Compound & Symmetry & Functional & Result \\
\hline
orthorhombic Li$_2$Pd$_2$BH$_2$ & Cmmm & a learned potential, on a structure that the potential relaxed and DFT didn't & volume by a learned potential, on a structure that it relaxed and DFT didn't 9.68 Å³ per atom; formation energy by a learned potential, on a structure that it relaxed and DFT didn't -0.180 eV per atom; energy above rivals by a learned potential, on a structure that it relaxed and DFT didn't 235 meV per atom \\
Sn2AsTe & R-3m & r²SCAN+rVV10 & energy of formation -0.15 eV/atom \\